Simulation summary

r2SCAN meta-GGA predicts that Al8N2P4SbAs (space group Fmm2) ([001] axis strained by +4.5%, remaining dimensions unchanged) has a mean nearest-neighbour distance of 2.280 angstrom, a shortest As–neighbor distance in the first coordination shell of 2.442 angstrom and a maximum first-shell As–neighbour separation r_max of 2.453 angstrom. r²SCAN+D3(BJ) predicts that Ti3SeTe5 (space group P3m1) ([1-100], [11-20] shear strain component = +4.5%) has a mean nearest-neighbour distance of 2.695 angstrom, a shortest Se–neighbor distance in the first coordination shell of 2.534 angstrom and a maximum first-shell Se–neighbour separation r_max of 2.568 angstrom. r2SCAN meta-GGA gives Pd2AuTe6 (space group P-31m) (biaxially strained by +2.4% in the (0001) plane, cell otherwise fixed) a mean nearest-neighbour distance of 2.769 angstrom, a shortest Au–neighbor distance in the first coordination shell of 2.880 angstrom and a maximum first-shell Au–neighbour separation r_max of 2.880 angstrom. HSE06 hybrid DFT gives Cs2H2Te (space group C2/c) (biaxially strained by +2% in the (010) plane, cell otherwise fixed) a mean nearest-neighbour distance of 2.560 angstrom, a shortest Cs–neighbor distance in the first coordination shell of 3.703 angstrom and a maximum first-shell Cs–neighbour separation r_max of 4.671 angstrom. r2SCAN meta-GGA gives ordered In0.5Ga0.5P0.5Sb0.5 (space group P222_1) (biaxially strained by +3% in the (001) plane, cell otherwise fixed) a mean nearest-neighbour distance of 2.581 angstrom, a shortest Sb–neighbor distance in the first coordination shell of 2.693 angstrom and a maximum first-shell Sb–neighbour separation r_max of 2.807 angstrom. r2SCAN meta-GGA gives TiNi4Al3 (space group I4/mmm) (constrained to the TiNi4In3 lattice) a mean nearest-neighbour distance of 2.662 angstrom and an average Al-site bond length (first coordination sphere) of 2.807 angstrom. HSE06 hybrid DFT predicts that Rb2ZnCdAs2 (space group P-4m2) (on the lattice of Cs2ZnCdAs2) has a mean nearest-neighbour distance of 2.996 angstrom and an average distance from the Rb site to its 18 nearest neighbors of 4.104 angstrom. GGA-PBEsol predicts that Hf3Co3Cu4 (space group P3m1) (constrained to the Ti3Co3Cu4 lattice) has a mean nearest-neighbour distance of 2.475 angstrom and an average distance from the Hf site to its 12 nearest neighbors of 2.665 angstrom. r2SCAN meta-GGA gives ordered In2.5Al0.5N2P (space group P3m1) ([11-20] axis strained by +2%, remaining dimensions unchanged) a mean nearest-neighbour distance of 2.173 angstrom, a shortest N–neighbor distance in the first coordination shell of 1.856 angstrom and a maximum first-shell N–neighbour separation r_max of 2.236 angstrom. GGA-PBEsol predicts that Y2Zn2Cu (space group C2/m) (on the lattice of La2Zn2Cu) has a mean nearest-neighbour distance of 2.720 angstrom and an average Y-site bond length (first coordination sphere) of 3.365 angstrom. r2SCAN meta-GGA predicts that guanajuatite (dibismuth triselenide) ([010], [001] shear strain component = +0.75%) has a mean nearest-neighbour distance of 2.768 angstrom, a shortest Se–neighbor distance in the first coordination shell of 2.714 angstrom and a maximum first-shell Se–neighbour separation r_max of 3.227 angstrom. GGA-PBEsol gives TiCu2Zn (space group P4/mmm) (constrained to the MnCu2Zn lattice) a mean nearest-neighbour distance of 2.514 angstrom and an average distance from the Ti site to its 12 nearest neighbors of 2.631 angstrom. GGA-PBEsol gives Ta2Fe3Ni4 (space group C2/m) (on the lattice of V2Fe3Ni4) a mean nearest-neighbour distance of 2.412 angstrom and an average distance from the Ta site to its 12 nearest neighbors of 2.503 angstrom. HSE06 hybrid DFT predicts that rock-salt CaO (space group Fm-3m) (+2.4% uniaxial strain along [110], other dimensions held) has a mean nearest-neighbour distance of 2.399 angstrom, a shortest Ca–neighbor distance in the first coordination shell of 2.399 angstrom and a maximum first-shell Ca–neighbour separation r_max of 2.428 angstrom. r²SCAN+rVV10 gives NbSnPtSe6 (space group R3) (constrained to the NbSnPtS6 lattice) a mean nearest-neighbour distance of 2.521 angstrom and an average distance from the Se site to its 3 nearest neighbors of 2.589 angstrom. r2SCAN meta-GGA predicts that NiAuPd3Al (space group P-6m2) (constrained to the NiAuPd3In lattice) has a mean nearest-neighbour distance of 2.605 angstrom and an average distance from the Al site to its 11 nearest neighbors of 2.783 angstrom. HSE06+D3 gives ordered BiSI0.5Cl0.5 (space group P3m1) (constrained to the Bi2Se2ICl lattice) a mean nearest-neighbour distance of 2.852 angstrom and an average distance from the S site to its 3 nearest neighbors of 2.740 angstrom. HSE06+D3 gives Al2TeSe4 (space group C2/m) (constrained to the Ga2TeSe4 lattice) a mean nearest-neighbour distance of 2.429 angstrom and an average distance from the Al site to its 4 nearest neighbors of 2.419 angstrom. rev-vdW-DF2 gives HfZrVS6 (space group P3m1) (+6.75% shear strain between [11-20] and [1-100]) a mean nearest-neighbour distance of 2.448 angstrom and a maximum first-shell S–neighbour separation r_max of 2.664 angstrom. HSE06 hybrid DFT gives double perovskite MgLa2GeO6 (biaxially strained by -3% in the (0001) plane, cell otherwise fixed) a mean nearest-neighbour distance of 1.979 angstrom, a shortest La–neighbor distance in the first coordination shell of 2.401 angstrom and a maximum first-shell La–neighbour separation r_max of 2.401 angstrom. HSE06 hybrid DFT predicts that hanawaltite (Hg7O3Cl2) (biaxially strained by +2% in the (001) plane, cell otherwise fixed) has a mean nearest-neighbour distance of 2.249 angstrom, a shortest O–neighbor distance in the first coordination shell of 2.034 angstrom and a maximum first-shell O–neighbour separation r_max of 2.274 angstrom. r²SCAN+rVV10 predicts that HfZrSnTe6 (space group P3m1) (biaxially strained by +1.6% in the (11-20) plane, cell otherwise fixed) has a mean nearest-neighbour distance of 2.919 angstrom, a shortest Zr–neighbor distance in the first coordination shell of 2.920 angstrom and a maximum first-shell Zr–neighbour separation r_max of 2.933 angstrom. HSE06 hybrid DFT gives Mg2PbSnSe4 (space group P2/m) (on the lattice of Mg2PbSnS4) a mean nearest-neighbour distance of 2.718 angstrom and an average distance from the Se site to its 6 nearest neighbors of 2.789 angstrom. HSE06 hybrid DFT gives Al2TeSe2 (space group P1) (constrained to the Ga2TeSe2 lattice) a mean nearest-neighbour distance of 2.411 angstrom and an average distance from the Al site to its 4 nearest neighbors of 2.492 angstrom. r2SCAN meta-GGA gives SnPdTe3Se (space group P3m1) (+1.5% biaxial strain in the (0001) plane, other dimensions held) a mean nearest-neighbour distance of 2.824 angstrom, a shortest Te–neighbor distance in the first coordination shell of 2.711 angstrom and a maximum first-shell Te–neighbour separation r_max of 3.631 angstrom. r²SCAN+D3(BJ) gives RbOsOBr4 (space group C2/m) (on the lattice of KOsOBr4) a mean nearest-neighbour distance of 2.436 angstrom and an average distance from the Rb site to its 8 nearest neighbors of 3.348 angstrom. r2SCAN meta-GGA predicts that Hf5Ag3 (space group P4/mmm) (constrained to the Hf5Pd3 lattice) has a mean nearest-neighbour distance of 2.894 angstrom and an average distance from the Ag site to its 8 nearest neighbors of 2.894 angstrom. HSE06 hybrid DFT predicts that Cd2CrAl3O8 (space group R-3m) ([11-20], [0001] shear strain component = +1.12%) has a mean nearest-neighbour distance of 1.963 angstrom, a shortest Cr–neighbor distance in the first coordination shell of 2.008 angstrom and a maximum first-shell Cr–neighbour separation r_max of 2.016 angstrom. r2SCAN meta-GGA gives MoIr (space group Pmma) (on the lattice of NbIr) a mean nearest-neighbour distance of 2.788 angstrom and an average distance from the Mo site to its 12 nearest neighbors of 2.821 angstrom. r2SCAN meta-GGA predicts that BaSrScFeO6 (space group F-43m) (constrained to the BaSrScTiO6 lattice) has a mean nearest-neighbour distance of 2.118 angstrom and an average distance from the Fe site to its 6 nearest neighbors of 1.901 angstrom. HSE06 hybrid DFT predicts that Cd3GeS3Te (space group Amm2) (-4.5% biaxial strain in the (001) plane, other dimensions held) has a mean nearest-neighbour distance of 2.530 angstrom, a shortest Te–neighbor distance in the first coordination shell of 2.734 angstrom and a maximum first-shell Te–neighbour separation r_max of 2.764 angstrom. GGA-PBEsol predicts that MnFe5Al6 (space group P4/mmm) ([110], [001] shear strain component = +2.25%) has a mean nearest-neighbour distance of 2.447 angstrom, a shortest Al–neighbor distance in the first coordination shell of 2.424 angstrom and a maximum first-shell Al–neighbour separation r_max of 2.856 angstrom.